Simulation summary

antimony trisulfide (R-3m), ultrathin sheet, 1 layer by PBE+D3 -> effective mass of electrons 0.16 mₑ